Calculated properties

ordered W0.5Mo0.5Si2 [#3] by DFT (r2SCAN) → lattice constant a 4.583 Å, lattice constant b 7.942 Å, lattice constant c 6.596 Å, β of the conventional cell 90.01 °
NiS (nickel(II) sulfide) [#225], (001) surface, 14.0-Å-thick slab by DFT (r2SCAN) → density of states within about 0.2 eV of the Fermi level 0.765 states/eV per atom